First-principles data

A Ga atom (neighbours O at 1.82, 1.85 and 1.86 Å; H at 1.60 Å; nearest metal Ga at 3.05 Å; 1.6 Å from the defect) at interstitial H (charge -1; as H on metal; nearest metals Ga at 1.6 Å, In at 1.9 Å, Ga at 2.7 Å, In at 2.9 Å and Ga at 3.0 Å) in amorphous oxide of In and Ga in the atomic ratio 1:1 was studied in LAK ΔSCF on r²SCAN geometries (remark: not checked against measurements; a learned potential made the glass; usually not the lowest form at this charge; without the cell's charged background, about 0.2 eV higher per unit of positive charge), where its Ga 2p chemical shift in binding energy, referenced to the average of all Ga sites in the defect-free film equals -0.17 eV.
The nearest metal to an H on metal at interstitial H (charge -1) in amorphous In-Ga oxide (In:Ga = 1:2) was studied in LAK ΔSCF on r²SCAN geometries (remark: not checked against measurements; a learned potential made the glass; without the cell's charged background, about 0.2 eV higher per unit of positive charge; some sites include a lasting rearrangement of the glass; most sites probably have a lower form), where its Ga 2p ⟨ΔE_b⟩ over 4 Ga sites (zero at the mean Ga binding energy of the film without defects) equals -0.40 eV, its Ga 2p XPS binding-energy shift from the element's average in the defect-free film (lowest of 4 sites occupied by Ga) equals -0.65 eV, its ΔBE(Ga 2p) relative to the Ga mean in the defect-free film (max of 4 Ga sites) equals 0.01 eV, its In 3d ⟨ΔE_b⟩ over 4 In sites (zero at the mean In binding energy of the film without defects) equals -0.21 eV, its In 3d XPS binding-energy shift from the element's average in the defect-free film (lowest of 4 sites occupied by In) equals -0.75 eV and its ΔBE(In 3d) relative to the In mean in the defect-free film (max of 4 In sites) equals 0.31 eV.